Calculated properties

zinc blende SiC
functional: DFT-PBEsol
ΔE_f: -0.27 eV atom⁻¹
experiment: formation enthalpy = -65.3 kJ/mol (β, cubic, 298 K)